First-principles data

the aqueous oxidation of the Si-Si bond of SiH-Si at a corner of a ten-atom cage cut from silicon and capped with H, as on a (111) face (a cluster model of silicon) by peracetic acid with HF, 3 further explicit waters, etchant at 1 mol/L, its parts already together, multistep oxidation by ωB97M-V/SMD//B3LYP-D4 (remark: this method missed its lab check) → Gibbs free energy barrier at 25 °C (largest rise from the reactants or any preceding minimum) 117.5 kJ/mol, per-bond log10 TST rate (rate in s⁻¹) for 1 M preassociated etchant at T = 25 °C -7.8
aqueous-phase acidic hydrolysis of the silicon–nitrogen bond by H3O⁺ in silicon nitride modeled as the Si(NH2)2(OH)-NHSiH3 cluster, 1 additional explicit water molecule(s), etchant 1 mol/L, associative pathway by ωB97M-V/SMD//B3LYP-D4 (remark: this method missed its lab check; probably overstates the barrier, as another protonated group would leave first; with so few waters the barrier may be far off; ωB97M-V's Si-N barriers are far below those from measured etch rates) → Gibbs free energy barrier at 25 °C (largest rise from the reactants or any preceding minimum) 99.8 kJ/mol, log10(k_Eyring/s⁻¹) per bond at 25 °C with 1 mol/L etchant -4.7
attack by two HF(aq) on the SiN_x model cluster Si(NH2)(OH)2-NHSiH3 with rupture of the Si–N bond, microsolvated by 3 additional H2O, c(preassociated etchant) = 1 mol/L, associative path by ωB97M-V/SMD//B3LYP-D4 (remark: this method missed its lab check; probably overstates the barrier, as another protonated group would leave first; ωB97M-V's Si-N barriers are far below those from measured etch rates) → Gibbs free energy barrier at 25 °C (largest rise from the reactants or any preceding minimum) 29.6 kJ/mol, per-bond log10 TST rate (rate in s⁻¹) for 1 M preassociated etchant at T = 25 °C 7.6
the aqueous cleavage of the Si-Si bond of Si(OH)3-Si(SiH3)2GeH3 (a cluster model of SiGe) by HF, 3 further explicit waters, etchant at 1 mol/L, associative path by PBE0-D3(BJ)/SMD//B3LYP-D4 (remark: this method missed its lab check) → Gibbs free energy barrier at 25 °C (largest rise from the reactants or any preceding minimum) 50.6 kJ/mol, log10(k_Eyring/s⁻¹) per bond at 25 °C with 1 mol/L etchant 3.9
the aqueous cleavage of the Si-N bond of SiF3-NHSiH3 (a cluster model of silicon nitride) by OH⁻, 2 further explicit waters, etchant at 1 mol/L, associative path by ωB97M-V/SMD//B3LYP-D4 (remark: this method missed its lab check; ωB97M-V's Si-N barriers are far below those from measured etch rates) → Gibbs free energy barrier at 25 °C (largest rise from the reactants or any preceding minimum) 63.8 kJ/mol, log10(k_Eyring/s⁻¹) per bond at 25 °C with 1 mol/L etchant 1.6
F⁻-mediated splitting of SiF3-OSiH3 (SiO2 model cluster) at its Si–O bond under aqueous conditions, 1 supplementary explicit water, [etchant] 1 mol/L, associative route offered as an alternative to the lowest one found by DLPNO-CCSD(T)/CBS//B3LYP-D4 plus ωB97M-V/SMD solvation (remark: this method missed its lab check; rough, as a constrained structure stands in for a saddle; with so few waters the barrier may be far off) → Gibbs free energy barrier at 25 °C (largest rise from the reactants or any preceding minimum) 84.4 kJ/mol
aqueous Ge-Si scission with HF as the etching species (Ge(SiH3)(OH)2-SiH3 cluster for SiGe), 1 M etchant, 6 more waters treated explicitly, associative channel by ωB97M-V/SMD//B3LYP-D4 (remark: this method missed its lab check; ωB97M-V's barriers for Ge and SiGe are far above those from measured etch rates) → Gibbs free energy barrier at 25 °C (largest rise from the reactants or any preceding minimum) 146.7 kJ/mol, log10(k_Eyring/s⁻¹) per bond at 25 °C with 1 mol/L etchant -12.9, log10 of the dilute-limit bimolecular TST rate constant per bond in M⁻¹ s⁻¹ at 25 °C -12.9
neutral Si–O bond hydrolysis in Si(OSiH3)F2–OSiH3 (SiO2 cluster model) in water, in pure water, 4 extra waters treated explicitly, associative pathway other than the most favorable one found by ωB97M-V/SMD//B3LYP-D4 (remark: this method missed its lab check) → Gibbs free energy barrier at 25 °C (largest rise from the reactants or any preceding minimum) 52.0 kJ/mol